{"compound": "MoH2Cp2 adsorbed on Mo(321) precovered with 1.8 (Cp) per nm²", "system": "1.67 nm² cell", "method": "optB88-vdW//rev-vdW-DF2", "remark": "the same calculation in rev-vdW-DF2 missed its lab check on clean surfaces; an adsorbate's ring lies on the surface, and has nearly left its metal; an adsorbed state may be short-lived; it may split as it lands", "adsorption energy (negative if bound) [eV]": -3.11, "change in adsorption energy from the clean surface (positive if weaker) [eV]": 1.21}
{"compound": "RuCl2(CO)3 adsorbed on Ru/Si-terminated CsCl-type RuSi(110) precovered with 5.1 Cl per nm²", "system": "0.97 nm² cell", "method": "RPBE//rev-vdW-DF2", "remark": "the same calculation in rev-vdW-DF2 missed its lab check on clean surfaces; the surface itself rearranges; an adsorbed state may be short-lived", "adsorption energy (negative if bound) [eV]": 0.57, "change in adsorption energy from the clean surface (positive if weaker) [eV]": 1.75}